Computed values

Crystal	Case	Method	Remark	Initial-state Zn 1s core-level shift (CLS) from the mean Zn binding energy in the defect-free film [eV]	Initial-state Zn 1s core-level binding energy shift relative to the same atom in the defect-free structure [eV]
a-InGaZnO4 cooled at a rate of 270 × 10¹² K/s	Zn atom (bonded to 4 O; 3.92 Å from the defect) at an O vacancy (charge +2; the missing O was bonded to 2 In and 2 Zn; nearest metals In at 2.2 Å, In at 2.4 Å, Zn at 2.7 Å, Zn at 2.9 Å and Zn at 3.1 Å)	r²SCAN	not checked against measurements; a learned potential made the glass; without the cell's charged background, about 0.2 eV higher per unit of positive charge; with the core hole its sign may differ	0.47	0.31